Computed values

| Formula | Symmetry | System | measured | Method | Remark | Result |
|---|---|---|---|---|---|---|
| (11-20)-oriented Cu6Al surface | R-3m, rhombohedral | 3.9 Å film | - | DFT (r2SCAN) | - | DOS within ~0.2 eV of EF 0.364 states/eV per atom |
| NiS2 | Pnnm | (100) surface, 13.6 Å film | bulk NiS2 (vaesite, Pa-3): band gap = 0.3 eV (300 K, approximate value) | SOGGA | - | theoretical band gap 0.00 eV |
| Sc3Ru2Pt | P-3m1 | - | - | DFT (PBEsol) | - | DOS within ~0.4 eV of EF 0.415 states/eV per atom |
| copper selenate | P-1, triclinic | F(O) (site 2 of 4), 1 in 24 | - | DFT (r2SCAN) | - | lattice parameter a 4.845 Å; unit cell dimension b 5.192 Å; unit cell dimension c 7.397 Å; relative variation of the volume per atom 1.606 % |
| Li2BaSiTe4 | I-42m, tetragonal | - | - | hybrid DFT (HSE06) | - | theoretical band gap 1.41 eV |
| Ti3Mo2Al | P4/mmm, tetragonal | neutral N(i), 24-atom cell | - | hybrid DFT (HSE06) | - | DOS within ~0.4 eV of EF 0.656 states/eV per atom |
| (010)-oriented In3Al2N2P3 surface | Imm2, orthorhombic | 3.8 Å film | - | hybrid DFT (HSE06) | - | E_surf 0.68 J/m2 |
| baddeleyite titanium dioxide | - | Lu(Ti), 1 in 8 | - | DFT (r2SCAN) | - | cell spin magnetic moment 0.975 Bohr magnetons; highest spin magnetic moment among all atomic sites 0.149 Bohr magnetons |
| copper cobaltite spinel | - | - | - | DFT (PBEsol) | - | DOS within ~0.4 eV of EF 0.789 states/eV per atom; spin polarization near the Fermi level -32.99 %; highest spin magnetic moment among all atomic sites 0.259 Bohr magnetons |
| (110)-oriented Hf2FeCu surface | Fm-3m, cubic | 4.5 Å film | - | PET-OMat-S (machine-learned potential) | - | E_surf 1.50 J/m2 |
| (100)-oriented TiFePt2 surface | I4/mmm, tetragonal | 7.7 Å film | - | WC | doubtful | work function Φ 4.29 eV |
| Zr2AlC | R-3m | (11-20) surface, 4.9 Å film | - | HSEsol | - | DOS within ~0.2 eV of EF 0.546 states/eV per atom |
| Bi2In2Sb2Te9 | - | Sn(Bi) in a sheet, 1 in 4 | - | hybrid DFT (HSE06) | - | theoretical largest gap near EF 0.417 eV; theoretical electronic gap between occupied and empty levels 0.000 eV |
| Sr2Au3Zn4Al | P-4m2, tetragonal | - | - | DFT (PBEsol) | doubtful: it relaxed to a cell whose proportions differ from the given one's by over 8% | DOS within ~0.4 eV of EF 0.441 states/eV per atom |
| HfZrV4 | F-43m, cubic | - | - | DFT-LDA | - | DOS within ~0.4 eV of EF 1.957 states/eV per atom |
| Co2Al2Ge | P-3m1, trigonal | neutral Al(Ge), 30-atom cell | - | DFT (PBEsol) | - | average nearest-neighbor outward relaxation at the defect site 0.029 Å; largest atomic shift in the host crystal 0.043 Å |
| TiIrCoAl | F-43m, cubic | Cu(Ir), 1 in 8 | - | DFT (PBEsol) | doubtful: the average over energy may be far from the value at the Fermi level itself, and can even change the other way | spin polarization near the Fermi level 33.66 % |
| GaAlBi2 | I-42d, tetragonal | - | - | PET-OMat-S (machine-learned potential) | - | average volume per atom 33.8 A^3/atom |
| Sc3Ru2Co | - | (110) film, about 9 Å thick ({110} on the underlying cubic axes), with Ni for the outermost Co | - | DFT (PBEsol) | - | DOS within ~0.2 eV of EF 0.886 states/eV per atom |
| W2S2SeTe | P3m1 | neutral S vacancy (site 3 of 4), 36-atom cell, from the pure elements | - | MACE-MPA-0 (machine-learned potential) | doubtful: it includes the strain energy of another functional's geometry | energy of formation 3.05 eV |
| TiPdGe | P31m, trigonal | Ru(Pd), 1 in 9 | - | PET-OMat-S (machine-learned potential) | - | substitutional energy 0.18 eV |
| TaWSe3Te | Imm2, orthorhombic | neutral V(Se) (site 2 of 3), 24-atom cell | - | HSE03 | - | DOS within ~0.4 eV of EF 0.378 states/eV per atom |
| Hf2ZrGeO8 | I-42m, tetragonal | - | - | DFT (PBEsol) | - | theoretical largest gap near EF 4.226 eV; theoretical electronic gap between occupied and empty levels 4.226 eV |
| Sc5Pd4Si6 | C2/m, monoclinic | neutral V(Si) (next to 2 Pd, 6 Sc and 1 Si), 30-atom cell, from the pure elements | - | DFT (PBEsol) | - | energy of formation 3.17 eV |
| GeSi13C2 | Cm, monoclinic | - | - | GFN1-xTB (tight binding) | - | DOS within ~0.4 eV of EF 0.186 states/eV per atom |
| (010)-oriented Ag3Zn3Ga2 surface | C2/m, monoclinic | 6.8 Å film | - | hybrid DFT (HSE06) | - | work function Φ 3.99 eV |
| Pb3CdSnS5 | Cm, monoclinic | neutral V(Pb) (site 2 of 3), 30-atom cell, from the pure elements | - | PET-MAD-S 1.6 (machine-learned potential) | - | energy of formation 1.28 eV |
| HfW2TiO8 | Imm2, orthorhombic | - | - | DFT (r2SCAN) | - | lattice parameter a 6.758 Å; unit cell dimension b 6.787 Å; unit cell dimension c 5.953 Å; theoretical density 8.782 g/cc; avg. NN distance rNN 1.959 Å; separation of the closest pair of atoms 1.923 Å |
| Cs3ClBr2 | P-3m1, trigonal | neutral Br(Cl), 24-atom cell | - | DFT (r2SCAN) | - | average nearest-neighbor outward relaxation at the defect site 0.072 Å; largest atomic shift in the host crystal 0.072 Å |
| CoPt2Al | P4/mmm | - | - | DFT (PBEsol) | - | DOS within ~0.4 eV of EF 1.052 states/eV per atom; spin polarization near the Fermi level -56.77 %; highest spin magnetic moment among all atomic sites 1.525 Bohr magnetons |
| CdMg4ZnO6 | Cm | neutral Cd interstitial, 36-atom cell, from the pure elements | - | LAK | doubtful: it includes the strain energy of another functional's geometry | energy of formation 5.02 eV |
| Cu2I3 | Cc, monoclinic | - | - | DFT (r2SCAN) | - | DOS within ~0.4 eV of EF 0.873 states/eV per atom |